Calculated properties

r2SCAN+rVV10 predicts that the (103) face of magnesium germanium diphosphide (MgGeP2) in I-42d, tetragonal has a surface formation energy of 1.0 J/m^2. r2SCAN+U predicts that NiTi7V7O24(PO4) in P1, triclinic has an atomic volume of 12 A^3/atom. r2SCAN+rVV10 gives HgCd3TeSe3 in R3m, rhombohedral a shear modulus G of 14 GPa and a modulus of elasticity of 37 GPa. r2SCAN+rVV10 predicts that Cu2ZnSiTe4 in I-4, tetragonal has an atomic volume of 26 A^3/atom.